dissociation of adsorbed Al(CH₃)Cl₂ into adsorbed Al(CH₃)Cl and Cl on the Al/Ru-terminated RuAl(110) surface / rev-vdW-DF2 (remark: this method puts whole depositions too far uphill) / reaction energy (each species adsorbed separately) -0.02 eV
CoSi2 (space group Fm-3m), randomly placed In atoms on Si sites, 12.1 per 100 lattice sites, or 18% of the Si sites / r2SCAN on PBEsol geometries / density of states at the Fermi level 0.38 states/(eV atom)
tungstenite (WS₂) (space group P6₃/mmc), Cl at the S position (Cl(S)), total magnetic moment 0 μB for q = +1 and 1 μB for q = 0 / DD-r2SCAN (remark: from an extrapolated curve; such values missed their lab check) / relaxation energy (charge 0, from the geometry of charge +1) 0.15 eV / Huang Rhys factor (charge 0, from the geometry of charge +1) 9.3
non-crystalline GeSe, one He atom, single-cell bottleneck, center-to-nearest-atom distance 1.94 Å in the pristine glass, closest approach 2.47 Å between He and Ge, evaluated at the transition state / r2SCAN+rVV10 (remark: a learned potential made the glass) / Bader charge of He -0.05 e / largest displacement of an atom of the glass 0.61 Å / strain energy of the glass 0.24 eV